Simulation summary

| formula | space group | system | method | remark | result |
|---|---|---|---|---|---|
| MgSe2O5 (magnesium diselenite) | Pbcn, No. 60 | F_O, site 8d at 0.19 0.21 0.16, in the growth that favours it most | r²SCAN with HSE06 band edges | - | formation energy E_f of the defect with charge +1 for a Fermi level at the top of the valence band -0.63 eV; formation energy E_f of the defect with charge 0 for a Fermi level at the top of the valence band 1.51 eV; formation energy E_f of the defect with charge -1 for a Fermi level at the top of the valence band 4.20 eV |
| zircon-type hafnium(IV) silicate | - | V_Si-F_O | hybrid DFT (HSE06) | the host may rearrange around F_O–v_Si(0); F_O–v_Si can rearrange into a lower defect; v_Si(0) can rearrange into a lower defect; v_Si can rearrange into a lower defect | binding energy of the complex (positive if bound) for neutral pair from neutral constituents 6.58 eV |
| A15 V3Au | - | (110) face, Au-terminated, with V beneath | DFT (r2SCAN) | - | workfunction 4.29 eV |
| HgCd5O6 | C2/m, No. 12 | (11-1) face, O-terminated, with 2 Cd beneath | DFT (r2SCAN) | - | γ_surf 0.85 J/m^2 |